First-principles data

## ordered In0.75Ga0.25Te0.5Se0.5 [Cm, No. 8]
PET-OMat-S+D3(BJ) (machine-learned potential) results
formation enthalpy: -0.37 eV per atom

## Al2NP [P3m1, No. 156]
DFT-LDA results
formation enthalpy: -0.86 eV per atom